Calculated properties

LAK on r2SCAN geometries run on am-Ga2O3, O atom (bonded to 3 Ga; 3.05 Å from the defect) at an O vacancy with one H 3.0 Å away (charge -1; as H on metal; the missing O was bonded to 3 Ga; the metals nearest to the vacant site are Ga at 1.0 Å, Ga at 1.8 Å, Ga at 2.5 Å, Ga at 3.0 Å and Ga at 3.2 Å) (remark: such values missed their lab check; a learned potential made the glass; metals trap two of the electrons; includes a lasting rearrangement of the glass) finished: quadrupole coupling C_Q of ¹⁷O = 5.62 MHz
LAK on r2SCAN geometries run on amorphous phase of In-Ga-Zn-O with 1:1:2 cation stoichiometry, O atom (bonded to 1 In, 1 Ga and 2 Zn; 3.12 Å from the defect) at an O vacancy holding two H (charge +2; as one H on metal and a hydroxyl; the missing O was bonded to 2 In and 2 Zn; nearest metals Zn at 1.9 Å, In at 2.2 Å, In at 2.5 Å, Zn at 2.6 Å and Ga at 3.3 Å) (remark: such values missed their lab check; a learned potential made the glass) finished: quadrupole coupling C_Q of ¹⁷O = -2.49 MHz
LAK on r2SCAN geometries run on amorphous phase of In-Ga-Zn-O with 1:2:1 cation stoichiometry, O atom (bonded to 1 In, 1 Ga and 2 Zn at 1.86 to 2.34 Å), non-defective cell, melt-quench realization 6 (remark: such values missed their lab check; a learned potential made the glass) finished: quadrupole coupling C_Q of ¹⁷O = 2.10 MHz
HSE06 on r2SCAN geometries run on amorphous gallium zinc oxide with an atomic Ga:Zn ratio of 5:1, O atom (bonded to 3 Ga and 1 Zn; 3.45 Å from the defect) at interstitial H (charge +1; as a hydroxyl; nearest metals Ga at 2.4 Å, Zn at 2.5 Å, Zn at 2.5 Å, Ga at 2.6 Å and Ga at 2.8 Å) (remark: such values missed their lab check; a learned potential made the glass) finished: quadrupole coupling C_Q of ¹⁷O = -2.97 MHz
HSE06 on r2SCAN geometries run on amorphous phase of In-Ga-Zn-O with 3:2:1 cation stoichiometry, O atom (bonded to 4 In; 3.38 Å from the defect) at an O vacancy with one H 2.4 Å away (charge -1; as H on metal; the missing O was bonded to 1 In, 1 Ga and 2 Zn; the metals nearest to the vacant site are In at 1.7 Å, In at 1.9 Å, Ga at 2.5 Å, In at 2.5 Å and In at 3.4 Å) (remark: such values missed their lab check; a learned potential made the glass; it may ionize in a larger cell; metals trap two of the electrons, and in HSE06 such forms are almost never as stable as charge +1) finished: quadrupole coupling C_Q of ¹⁷O = -1.44 MHz
r2SCAN run on amorphous phase of In-Ga-Zn-O with 2:1:3 cation stoichiometry, O atom (bonded to 3 In and 1 Zn; 2.69 Å from the defect) at an O vacancy holding two H (charge +2; as one H on metal and a hydroxyl; the missing O was bonded to 4 In; nearest metals In at 2.2 Å, In at 2.2 Å, In at 2.5 Å, Zn at 3.0 Å and In at 3.1 Å) (remark: such values missed their lab check; a learned potential made the glass; includes a lasting rearrangement of the glass) finished: quadrupole coupling C_Q of ¹⁷O = -1.79 MHz, field-gradient asymmetry η = 0.79
r2SCAN run on amorphous gallium zinc oxide with an atomic Ga:Zn ratio of 2:1, O atom (bonded to 3 Ga and 1 Zn; 3.81 Å from the defect) at an O vacancy holding two H (charge +2; as one H on metal and a hydroxyl; the missing O was bonded to 2 Ga and 2 Zn; nearest metals Ga at 1.7 Å, Ga at 2.3 Å, Zn at 2.4 Å, Zn at 2.5 Å and Ga at 3.5 Å) (remark: such values missed their lab check; a learned potential made the glass) finished: quadrupole coupling C_Q of ¹⁷O = 3.88 MHz, field-gradient asymmetry η = 0.37
LAK on r2SCAN geometries run on amorphous phase of In-Ga-Zn-O with 3:1:1 cation stoichiometry, O atom (bonded to 1 In and 2 Ga at 1.82 to 2.30 Å), non-defective cell, melt-quench realization 6 (remark: such values missed their lab check; a learned potential made the glass) finished: quadrupole coupling C_Q of ¹⁷O = 4.85 MHz
LAK on r2SCAN geometries run on amorphous phase of In-Ga-Zn-O with 2:1:1 cation stoichiometry, O atom (neighbours Ga at 1.85 Å (which has 4 O), Zn at 1.91 Å (4 O), In at 2.23 Å (5 O), In at 2.24 Å (6 O); 3.13 Å from the defect) at an O vacancy (charge +2; the missing O was bonded to 1 In and 2 Ga; nearest metals Ga at 1.7 Å, Ga at 2.2 Å, In at 2.3 Å, Zn at 3.1 Å and In at 3.3 Å) (remark: such values missed their lab check; a learned potential made the glass; includes a lasting rearrangement of the glass; the sign means little, as η is near 1) finished: quadrupole coupling C_Q of ¹⁷O = 0.90 MHz, field-gradient asymmetry η = 0.99
r2SCAN run on am-InGaZnO4, O atom (neighbours Ga at 1.84 Å (which has 4 O), In at 2.12 Å (5 O), In at 2.16 Å (5 O); 3.27 Å from the defect) at an O vacancy with one H 3.4 Å away (charge -1; as H on metal; the missing O was bonded to 3 In and 1 Ga; the metals nearest to the vacant site are Ga at 1.5 Å, Zn at 1.9 Å, Ga at 2.2 Å, Zn at 3.2 Å and Ga at 3.3 Å) (remark: such values missed their lab check; a learned potential made the glass; metals trap two of the electrons, and in HSE06 such forms are almost never as stable as charge +1) finished: quadrupole coupling C_Q of ¹⁷O = 5.13 MHz, field-gradient asymmetry η = 0.32
HSE06 on r2SCAN geometries run on amorphous phase of In-Ga-Zn-O with 2:3:1 cation stoichiometry, O atom (bonded to 1 In and 2 Ga; 3.13 Å from the defect) at interstitial H (charge -1; as a hydroxyl; nearest metals In at 2.6 Å, Ga at 2.6 Å, In at 2.7 Å, Ga at 2.8 Å and In at 2.8 Å) (remark: such values missed their lab check; a learned potential made the glass; metals trap two of the electrons, and in HSE06 such forms are almost never as stable as charge +1; includes a lasting rearrangement of the glass) finished: quadrupole coupling C_Q of ¹⁷O = 2.84 MHz
LAK on r2SCAN geometries run on amorphous In-Ga-Zn oxide (In:Ga:Zn = 4:2:3), O atom (bonded to 1 In, 1 Ga and 1 Zn; 2.69 Å from the defect) at interstitial H (charge -1; as H on metal; nearest metals Zn at 1.6 Å, In at 2.0 Å, Zn at 2.7 Å, Zn at 2.8 Å and Zn at 3.1 Å) (remark: such values missed their lab check; a learned potential made the glass; usually not the lowest form at this charge; includes a lasting rearrangement of the glass; the sign means little, as η is near 1) finished: quadrupole coupling C_Q of ¹⁷O = 4.10 MHz
r2SCAN with semicore states run on amorphous gallium zinc oxide with an atomic Ga:Zn ratio of 1:1, O atom (bonded to 2 Ga and 1 Zn at 1.81 to 1.95 Å), non-defective cell, melt-quench realization 3 (remark: such values missed their lab check; a learned potential made the glass) finished: quadrupole coupling C_Q of ¹⁷O = 6.14 MHz
r2SCAN run on amorphous In-Ga-Zn oxide (In:Ga:Zn = 3:1:2), O atom (bonded to 3 In and 1 Ga; 2.76 Å from the defect) at an O vacancy (charge +2; the missing O was bonded to 1 In, 1 Ga and 1 Zn; nearest metals Zn at 1.8 Å, Ga at 2.0 Å, In at 2.6 Å, In at 3.3 Å and In at 3.4 Å) (remark: such values missed their lab check; a learned potential made the glass; the structure isn't a minimum in HSE06) finished: quadrupole coupling C_Q of ¹⁷O = 3.38 MHz, field-gradient asymmetry η = 0.47
HSE06 on r2SCAN geometries run on amorphous phase of In-Ga-Zn-O with 4:1:1 cation stoichiometry, O atom (bonded to 4 In; to 3 In and 1 Zn without the defect; 2.35 Å from the defect) at an O vacancy with one H 2.6 Å away (charge -1; as H on metal; the missing O was bonded to 3 In and 1 Zn; the metals nearest to the vacant site are Ga at 1.7 Å, In at 1.7 Å, In at 2.5 Å, In at 2.9 Å and Zn at 3.2 Å) (remark: such values missed their lab check; a learned potential made the glass; metals trap two of the electrons, and in HSE06 such forms are almost never as stable as charge +1) finished: quadrupole coupling C_Q of ¹⁷O = -2.36 MHz
r2SCAN run on amorphous indium zinc oxide with an atomic In:Zn ratio of 1:1, O atom (bonded to 2 In and 2 Zn; 3.52 Å from the defect) at an O vacancy holding two H (charge 0; as two H on metals; the missing O was bonded to 3 In and 1 Zn; nearest metals Zn at 1.9 Å, In at 2.1 Å, In at 2.2 Å, In at 2.8 Å and In at 3.0 Å) (remark: such values missed their lab check; a learned potential made the glass) finished: quadrupole coupling C_Q of ¹⁷O = 2.65 MHz, field-gradient asymmetry η = 0.76
LAK on r2SCAN geometries run on amorphous indium gallium oxide with an atomic In:Ga ratio of 1:2, O atom (bonded to 1 In and 3 Ga; 3.75 Å from the defect) at an O vacancy holding two H (charge +2; as one H on metal and a hydroxyl; the missing O was bonded to 1 In and 2 Ga; nearest metals Ga at 1.9 Å, In at 2.2 Å, Ga at 2.5 Å, Ga at 2.8 Å and Ga at 3.6 Å) (remark: such values missed their lab check; a learned potential made the glass) finished: quadrupole coupling C_Q of ¹⁷O = 1.42 MHz
r2SCAN run on amorphous In2O3, O atom (bonded to 4 In; 2.94 Å from the defect) at interstitial H (charge +1; as a hydroxyl; nearest metals In at 2.5 Å, In at 2.6 Å, In at 2.6 Å, In at 3.0 Å and In at 3.4 Å) (remark: such values missed their lab check; a learned potential made the glass) finished: quadrupole coupling C_Q of ¹⁷O = -2.05 MHz, field-gradient asymmetry η = 0.38
r2SCAN run on amorphous phase of In-Ga-Zn-O with 5:1:6 cation stoichiometry, O atom (bonded to 3 In and 1 Zn; 3.20 Å from the defect) at an O vacancy holding one H (charge +1; as H on metal; the missing O was bonded to 4 Zn; nearest metals Zn at 1.9 Å, Zn at 1.9 Å, Zn at 1.9 Å, Zn at 2.2 Å and Ga at 3.4 Å) (remark: such values missed their lab check; a learned potential made the glass; the sign means little, as η is near 1) finished: quadrupole coupling C_Q of ¹⁷O = -1.88 MHz, field-gradient asymmetry η = 0.93
LAK on r2SCAN geometries run on amorphous phase of In-Ga-Zn-O with 10:1:1 cation stoichiometry, O atom (neighbours Ga at 1.84 Å (which has 4 O), Zn at 1.91 Å (4 O), In at 2.13 Å (5 O), In at 2.51 Å (6 O); 2.54 Å from the defect) at an O vacancy with one H 2.5 Å away (charge -1; as H on metal; the missing O was bonded to 2 In and 1 Ga; the metals nearest to the vacant site are In at 1.4 Å, Ga at 1.6 Å, In at 2.2 Å, In at 3.2 Å and In at 3.5 Å) (remark: such values missed their lab check; a learned potential made the glass; metals trap two of the electrons, and in HSE06 such forms are almost never as stable as charge +1) finished: quadrupole coupling C_Q of ¹⁷O = 3.82 MHz, field-gradient asymmetry η = 0.58
r2SCAN run on amorphous phase of In-Ga-Zn-O with 1:3:6 cation stoichiometry, O atom (bonded to 1 Ga and 2 Zn; 3.19 Å from the defect) at an O vacancy holding one H (charge +1; as H on metal; the missing O was bonded to 1 Ga and 2 Zn; nearest metals Zn at 1.8 Å, Ga at 1.8 Å, Ga at 2.8 Å, Zn at 2.9 Å and Zn at 3.4 Å) (remark: such values missed their lab check; a learned potential made the glass) finished: quadrupole coupling C_Q of ¹⁷O = 5.16 MHz, field-gradient asymmetry η = 0.29
HSE06 on r2SCAN geometries run on amorphous Ga-Zn oxide (Ga:Zn = 1:2), O atom (bonded to 2 Ga and 1 Zn; to 2 Ga and 2 Zn without the defect; 2.97 Å from the defect) at an O vacancy holding one H (charge -1; as H on metal; the missing O was bonded to 1 Ga and 3 Zn; nearest metals Ga at 1.7 Å, Zn at 1.9 Å, Zn at 2.1 Å, Zn at 2.3 Å and Ga at 3.5 Å) (remark: such values missed their lab check; a learned potential made the glass; metals trap two of the electrons, and in HSE06 such forms are almost never as stable as charge +1) finished: quadrupole coupling C_Q of ¹⁷O = 4.03 MHz
HSE06 on r2SCAN geometries run on amorphous In-Ga-Zn oxide (In:Ga:Zn = 1:4:1), O atom (bonded to 2 In and 1 Ga; 3.52 Å from the defect) at an O vacancy holding one H (charge -1; as H on metal; the missing O was bonded to 1 In and 2 Ga; nearest metals Ga at 1.8 Å, Ga at 2.0 Å, In at 2.5 Å, Zn at 3.3 Å and Ga at 3.4 Å) (remark: such values missed their lab check; a learned potential made the glass; it may ionize in a larger cell; metals trap two of the electrons, and in HSE06 such forms are almost never as stable as charge +1) finished: quadrupole coupling C_Q of ¹⁷O = 5.20 MHz
LAK on r2SCAN geometries run on amorphous indium zinc oxide with an atomic In:Zn ratio of 1:5, O atom (bonded to 2 In and 2 Zn; 2.73 Å from the defect) at an O vacancy (charge +2; the missing O was bonded to 1 In and 3 Zn; nearest metals Zn at 2.2 Å, In at 2.3 Å, Zn at 2.3 Å, Zn at 2.5 Å and Zn at 3.3 Å) (remark: such values missed their lab check; a learned potential made the glass) finished: quadrupole coupling C_Q of ¹⁷O = 2.57 MHz